Calculated properties

| crystal | system | method | remark | Fermi-referenced Mo 3d5/2 XPS binding energy calibrated to a single measured peak [eV] | EB(Mo 3d5/2) − EB(substrate Mo 3d5/2) [eV] |
|---|---|---|---|---|---|
| bare Mo(110) | surface Mo atom (bonded to 10 Mo, and to 2 O of the adsorbate; 0.1 Å above the adsorbate-free surface's top heavy atom; one of 2 alike) beside reacted RuO4 (split into ORu (on Mo) and 3 × O (on Mo)), coverage 0.89 per nm² | PBEsol ΔSCF on r2SCAN+rVV10 geometries | its lab check passed, but had no case like this; other products may be lower | 228.11 | 0.21 |